| Formula | System | Theory | Remark | Initial-state O 1s binding-energy shift (relative to its element's mean in the defect-free film) [eV] | Initial-state O 1s binding-energy shift (relative to the same atom without the defect) [eV] |
|---|---|---|---|---|---|
| a-InGaZnO (In:Ga:Zn = 5:1:6) | O atom (bonded to 2 In, 1 Ga and 1 Zn; 2.84 Å from the defect) at an O vacancy holding one H (charge -1; as H on metal; the missing O was bonded to 1 In, 1 Ga and 1 Zn; nearest metals In at 1.7 Å, In at 2.0 Å, In at 2.3 Å, Zn at 2.3 Å and Zn at 3.7 Å) | r2SCAN meta-GGA | not checked against measurements; a learned potential made the glass; the structure isn't a minimum in HSE06; metals trap two of the electrons, and in HSE06 such forms are almost never as stable as charge +1; without the cell's charged background, about 0.2 eV higher per unit of positive charge; with the core hole its sign may differ | 0.18 | 0.06 |